* Sn5Ge7 (P2, #3): vdW-DF3-opt2 density of states within about 0.4 eV of the Fermi energy 0.107 states/eV per atom
* D022 TaPd3, gold dopant on a palladium site (site 2 of 2), 1 in 27: r²SCAN density of states within about 0.4 eV of the Fermi energy 0.374 states/eV per atom
* HfTeH2 (R3m, #160), (11-20) face, 7.1 Å film: r²SCAN surface energy per unit area 0.57 J m⁻²
* AgPd2AuO4 (P2/m, #10): r²SCAN lattice parameter a 6.329 Å, cell parameter along the b axis 3.030 Å, lattice parameter c 6.331 Å
* ScZrSnC (P63mc, #186), (11-20) face, 8.3 Å film: r²SCAN surface energy per unit area 1.87 J m⁻²
* Pt3Pd2, (110)-oriented film, about 8 Å thick ({100} on the underlying cubic axes), with Au for the outermost Pd: DFT-LDA calculated energy band gap 0.00 eV
* Nb2AlC MAX phase (P63/mmc, #194), gold dopant on an aluminum site, 1 in 8: GGA-PBEsol (remark: doubtful) substitutional energy 0.62 eV
* TaPd6Cu5 (Cmmm, #65), (010) face, 17.6 Å film: optB88-vdW WF 4.85 eV